First-principles data

At the HISS level, a (110)-cut slab of Sc2NiGa (about 9 Å thick (on the ordered crystal's own axes)) shows an electronic density of states near the Fermi level (within about 0.2 eV) of 0.571 states/eV per atom.
At the HSE06 level, FePt2Ni6 (0 0 1) (C2/m) (7.2 Å film) (remark: doubtful: the cells may be in different spin or electronic states, so their differences needn't come from the stated change) shows an electronic density of states near the Fermi level (within about 0.2 eV) of 0.220 states/eV per atom, a spin polarization near the Fermi level of 4.63 % and a maximum site-projected spin moment of 3.420 Bohr magnetons.
At the r2SCAN level, a (100)-cut slab of PtB (about 8 Å thick, with Pd for the outermost Pt) shows an electronic density of states near the Fermi level (within about 0.2 eV) of 0.469 states/eV per atom.
According to LDA, YPdBC (1 0 0) (P4/nmm) (11.1 Å film) has an electronic density of states near the Fermi level (within about 0.2 eV) of 0.241 states/eV per atom.
At the PBEsol level, PdAl4Si (11-20) (R-3m) (6.3 Å film) (remark: doubtful) shows an electronic density of states near the Fermi level (within about 0.2 eV) of 0.402 states/eV per atom.
According to HISS, the (101) surface of Nb5Mo4Ru (P4/mmm) (12.5 Å film) has an electronic density of states near the Fermi level (within about 0.2 eV) of 0.577 states/eV per atom.
According to HSE06, La2Pd6Zn (P-3m1) has an electronic density of states near the Fermi level (within about 0.2 eV) of 0.216 states/eV per atom.
According to SOGGA, Sc2C (11-20) (P-3m1) (11.5 Å film) has an electronic density of states near the Fermi level (within about 0.2 eV) of 0.861 states/eV per atom.